free-standing (110) film of 10 cation layers cut from zinc blende (F-43m) ZnO, indexed on a 4.5 × 4.5 × 4.5 Å cell, bare / r2SCAN+rVV10 (remark: not checked against measurements; the k-mesh can miss a band edge) / mean ionization potential (IP) of the top and bottom surfaces 6.12 eV / EA (average of both surfaces) 4.82 eV / theoretical band gap E_g (counting any surface states) 1.30 eV
corundum (Al₂O₃), N_O-Hᵢ pair, charge +1, spin 1/2, about C1 symmetry, nucleus: N with 1 H at 1.03 Å and 4 Al at 1.93 to 2.22 Å, part of the defect and with the most spin / DD-PBE0 on HSE06 geometries / ¹⁴N isotropic hyperfine coupling constant 18.7 MHz / dipolar hyperfine coupling T of ¹⁴N (A∥ = A_iso + 2T) 36.7 MHz / ¹⁴N NQCC 5.12 MHz / atomic spin population (Voronoi partitioning) 0.687 electrons
gas-phase reaction CH3CCC(CH3)O → CH3CCCO + CH3 / CCSD(T)//PBE0-D3(BJ) / reaction enthalpy at 298 K 360.6 kJ/mol
gas-phase dissociative ionization e⁻ + Si(nPr)(OMe)2 → Si(OMe)2 + nPr⁺ (rearranged) + 2 e⁻ / r2SCAN-D4//ωB97X-D3(BJ) (remark: not checked against measurements) / thermochemical threshold at 0 K 8.87 eV
splitting of chemisorbed CH₃CC into adsorbed CH₂CC and a hydrogen adatom on Al-terminated RuAl(100) / optB88-vdW//rev-vdW-DF2 (remark: the same calculation in rev-vdW-DF2 missed its lab check) / activation barrier relative to the adsorbed reactant 1.53 eV
tetragonal tantalum nitride (Ta₄N₃) (I4/mmm, #139), V_Ta-mediated Cu_Ta diffusion, an ordered alloy / HSE06 on r2SCAN geometries (remark: not checked against measurements; a hybrid on so coarse a k-mesh is unreliable in a metal; activation energies built on it missed their lab check) / E_m in the (001) plane 4.68 eV
polar dissociation of an isolated TaF₅(CO) molecule to TaF₄(CO)⁺ and F⁻ by electron impact / B2GP-PLYP-D3(BJ)//ωB97X-D3(BJ) (remark: not checked against measurements) / thermochemical threshold at 0 K 9.85 eV
cubic AlP, Nᵢ / r2SCAN with HSE06 band edges (remark: a lower state may be missing; a charge may not be stable) / most positive stable charge 2 e